At the r²SCAN level, a NaCl-type neptunium mononitride(001) slab (d_slab = 4.8 Å) shows a vacuum work function of 2.92 eV.

According to r²SCAN, a film with its surfaces parallel to the (010) planes of Ag4AuSn (film thickness ~9 Å, plane indexed on the ordered lattice, In replacing the outermost Sn atoms) has a vacuum work function of 4.16 eV.

At the HSE level, a Co2Ga2Ge(10-10) slab (P-3m1, trigonal) (d_slab = 6.8 Å) shows a vacuum work function of 4.59 eV.

According to r²SCAN, a film with its surfaces parallel to the (110) planes of AgRhTi4 (ca. 8 Å thick, outermost rhodium exchanged for copper) (remark: doubtful) has a vacuum work function of 3.95 eV.

According to GGA-PBEsol, a GaPdZr2(110) slab (P4/mmm, tetragonal) (d_slab = 6.4 Å) has a vacuum work function of 3.99 eV.

According to LDA, a GeIn2STe2(110) slab (I4mm, tetragonal) (d_slab = 5.9 Å) has a vacuum work function of 4.33 eV.

According to HSE, an yttrium monocarbide(010) slab (C2/m, monoclinic) (d_slab = 8.7 Å) has a vacuum work function of 3.19 eV.

According to LDA, a 2D sheet of BiMgZn (C2/m, monoclinic) (layer number N = 1) (remark: doubtful) has a vacuum work function of 4.27 eV.